DFT results

We ran DFT-r2SCAN on the (31-1) Al17P18H3 surface in Cm, monoclinic and found that its surface energy is 0.85 J/m².
When the (201) Al10Pd39IrLa6Ca4 surface in Pmm2, orthorhombic is calculated with DFT-r2SCAN, the surface energy is 1.51 J/m².
We ran r²SCAN+rVV10 on Ni27CsGe9Te18 in R3m, rhombohedral and found that its formation energy is -0.24 eV per atom.
When UTh2Gd2O10 in Immm, orthorhombic is calculated with DFT-r2SCAN, the largest atomic moment is 6.87 μB, the magnetisation is 0.00 T and the lead of parallel spins over the best other order is -1 meV per magnetic atom.
When Sn(SO4)2 in P21/c is calculated with a search for surface states (r²SCAN) (remark: may differ on a face or cut of like energy), the calculated semilocal surface band gap is 1.35 eV.
When Sc11ZnN12 in Cmmm, orthorhombic is calculated with DFT-PBEsol, the bulk modulus is 208 GPa.
We ran r²SCAN+U+rVV10 on MnReSbO7 in P-3 and found that its largest atomic moment is 4.20 μB, its magnetisation is 0.00 T and its lead of parallel spins over the best other order is -5 meV per magnetic atom.
When Mo2TaC3 in P63/mmc, hexagonal is calculated with DFT-PBEsol, the bulk modulus is 355 GPa.